DFT results

Q: What does r²SCAN+rVV10 give for BrIrTe₂ (space group R3m)?
A: The Ir-site Vzz is 18.3 ×10²¹ V/m², the quadrupole asymmetry parameter for iridium is 0.00, the absolute value of the nuclear quadrupole coupling constant of iridium is 362 MHz and the Ir NQR frequency ν_NQR (highest line) is 181 MHz.

Q: What does r²SCAN+rVV10 give for BaAuCmSe3 (space group Cmcm)?
A: The Au-site Vzz is -8.85 ×10²¹ V/m² and the quadrupole asymmetry parameter for gold is 0.86.

Task: estimate the r2SCAN result for Ga₂IrRhY₂ (space group Pmc2₁).
Answer: Ir-site Vzz 10.9 ×10²¹ V/m², quadrupole asymmetry parameter for iridium 0.23, absolute value of the nuclear quadrupole coupling constant of iridium 216 MHz and Ir NQR frequency ν_NQR (highest line) 109 MHz

Q: What does r2SCAN give for Sr2PtAgAl4 (space group Amm2)?
A: The Pt-site Vzz is 18.1 ×10²¹ V/m², the quadrupole asymmetry parameter for platinum is 0.90 and the quadrupole asymmetry parameter for silver is 0.06.

Q: What does r2SCAN give for CaLa₃ (space group R-3m)?
A: The Ca-site Vzz is -0.90 ×10²¹ V/m², the quadrupole asymmetry parameter for calcium is 0.00, the absolute value of the nuclear quadrupole coupling constant of calcium is 0.891 MHz and the Ca NQR frequency ν_NQR (highest line) is 0.191 MHz.

Task: estimate the r2SCAN result for YBi2IrO8 (space group Cmmm).
Answer: Ir-site Vzz 6.47 ×10²¹ V/m², quadrupole asymmetry parameter for iridium 0.13, absolute value of the nuclear quadrupole coupling constant of iridium 128 MHz and Ir NQR frequency ν_NQR (highest line) 64.0 MHz

Q: What does r2SCAN give for AuHf3N2 (space group P63/mmc)?
A: The Au-site Vzz is -50.8 ×10²¹ V/m², the quadrupole asymmetry parameter for gold is 0.00, the absolute value of the nuclear quadrupole coupling constant of gold is 672 MHz and the Au NQR frequency ν_NQR (highest line) is 336 MHz.

Task: estimate the r2SCAN result for CaCo2PtSi2 (space group Imma).
Answer: Pt-site Vzz -15.6 ×10²¹ V/m² and quadrupole asymmetry parameter for platinum 0.77

Q: What does r2SCAN give for Pt₂Rh (space group P-3m1)?
A: The Pt-site Vzz is 4.67 ×10²¹ V/m² and the quadrupole asymmetry parameter for platinum is 0.00.

Task: estimate the r²SCAN+rVV10 result for AuSbSrTe₃ (space group P2₁/m).
Answer: Au-site Vzz -5.28 ×10²¹ V/m² and quadrupole asymmetry parameter for gold 0.76

Q: What does r2SCAN give for AuMnPd₁₄ (space group P4/mmm)?
A: The Au-site Vzz is 1.98 ×10²¹ V/m² and the quadrupole asymmetry parameter for gold is 0.00.

Task: estimate the r2SCAN result for InIrZr (space group Pnma).
Answer: Ir-site Vzz 24.6 ×10²¹ V/m² and quadrupole asymmetry parameter for iridium 0.57

Task: estimate the r²SCAN+rVV10 result for AuSb₂Sm (space group P4/nmm).
Answer: Au-site Vzz -1.27 ×10²¹ V/m², quadrupole asymmetry parameter for gold 0.00, absolute value of the nuclear quadrupole coupling constant of gold 16.8 MHz and Au NQR frequency ν_NQR (highest line) 8.40 MHz

Task: estimate the r2SCAN result for FeNiPt₂ (space group P4/mmm).
Answer: Pt-site Vzz 8.71 ×10²¹ V/m² and quadrupole asymmetry parameter for platinum 0.00

Q: What does r2SCAN give for ScPtSi (space group P-6m2)?
A: The Pt-site Vzz is 37.6 ×10²¹ V/m² and the quadrupole asymmetry parameter for platinum is 0.00.

Q: What does r2SCAN give for BaCa₂IrLa (space group P4/mmm)?
A: The La-site Vzz is -9.80 ×10²¹ V/m², the absolute value of the nuclear quadrupole coupling constant of lanthanum is 48.8 MHz and the La NQR frequency ν_NQR (highest line) is 10.5 MHz.

Task: estimate the r2SCAN result for AuLa₂Pd₃ (space group Fmmm).
Answer: Au-site Vzz 30.1 ×10²¹ V/m², quadrupole asymmetry parameter for gold 0.40, absolute value of the nuclear quadrupole coupling constant of gold 398 MHz and Au NQR frequency ν_NQR (highest line) 204 MHz

Q: What does r2SCAN give for La₄Pt₂Ru (space group Pbam)?
A: The Pt-site Vzz is -11.4 ×10²¹ V/m² and the quadrupole asymmetry parameter for platinum is 0.02.

Q: What does r2SCAN give for LaHfZrIr2 (space group I-4m2)?
A: The Ir-site Vzz is -20.3 ×10²¹ V/m², the quadrupole asymmetry parameter for iridium is 0.12, the absolute value of the nuclear quadrupole coupling constant of iridium is 400 MHz and the Ir NQR frequency ν_NQR (highest line) is 201 MHz.

Task: estimate the r2SCAN result for AuBaSi₃Sr (space group Fmmm).
Answer: Au-site Vzz 42.8 ×10²¹ V/m², quadrupole asymmetry parameter for gold 0.17, absolute value of the nuclear quadrupole coupling constant of gold 566 MHz and Au NQR frequency ν_NQR (highest line) 284 MHz

Task: estimate the r²SCAN+rVV10 result for Y6AuBr10 (space group P-1).
Answer: Au-site Vzz -3.87 ×10²¹ V/m², quadrupole asymmetry parameter for gold 0.27, absolute value of the nuclear quadrupole coupling constant of gold 51.2 MHz and Au NQR frequency ν_NQR (highest line) 25.9 MHz

Task: estimate the r2SCAN result for GePt₂Rh (space group P4/mmm).
Answer: Pt-site Vzz -19.7 ×10²¹ V/m² and quadrupole asymmetry parameter for platinum 0.06

Q: What does r²SCAN+rVV10 give for Br₂HgI₂Tl₂ (space group Ama2)?
A: The Hg-site Vzz is -11.4 ×10²¹ V/m², the quadrupole asymmetry parameter for mercury is 0.46, the absolute value of the nuclear quadrupole coupling constant of mercury is 106 MHz and the Hg NQR frequency ν_NQR (highest line) is 55.0 MHz.

Task: estimate the r2SCAN result for Pt₄Rh₅ (space group I4/mmm).
Answer: Pt-site Vzz -0.47 ×10²¹ V/m² and quadrupole asymmetry parameter for platinum 0.01